First-principles data

With r2SCAN, we obtain for Ge on Y's site next to N on O's site in cubic Y2O3 (Ia-3) (charge -2, on the Y site with 6 O at 2.28 Å) a Bader charge of O (one atom 3.2 Å from the defect's centre) of -1.43 e, a Bader charge of O (one atom 3.4 Å from the defect's centre) of -1.47 e, a Bader charge of O (one atom 3.6 Å from the defect's centre) of -1.47 e, a Bader charge of Y (one atom 3.6 Å from the defect's centre) of 2.20 e, a Bader charge of O (mean over 2 atoms 3.7 Å from the defect's centre) of -1.48 e and a Bader charge of O (one atom 3.8 Å from the defect's centre) of -1.47 e.

With PBEsol on HSE06 geometries, we obtain for Na at an interstitial site adjacent to substitutional Au in silicon (charge +1, spin 1/2, about Cs symmetry, nucleus: Si with 3 Si at 2.33 to 2.36 Å and 1 Au at 2.42 Å, with the most spin, mean of 2 alike) (remark: the ground state is unsure) a net spin on the atom (in its Voronoi cell) of 0.130 electrons.